formula  symmetry  system  method  remark  formation energy [eV per atom]
InGaAlP<sub>3</sub>  P3m1, trigonal  P3m1-type order, 17% pairs of dissimilar atoms  PBE+D3(BJ)  doubtful: it includes the strain energy of another functional's geometry  -0.4